Calculations on a surface Hf atom (bonded to 7 O; 1.5 Å below the adsorbate-free surface's top heavy atom) beside intact adsorbed WCl6 on hydroxylated monoclinic HfO2(-111), with 2.3 terminal OH and 2.3 bridging OH per nm² (coverage 0.76 per nm²) with HSE06 ΔSCF on r²SCAN+rVV10 geometries (remark: its lab check passed, but had no case like this; its calibration, in a metal, may not carry over; at best metastable, as a reacted form is lower; a bond of the surface opens; less sure for a transition metal in a compound) yield an E_B(Hf 4f7/2) (adsorbate-free surface E_vac = 0, calibrated to one experimental line) of 21.02 eV.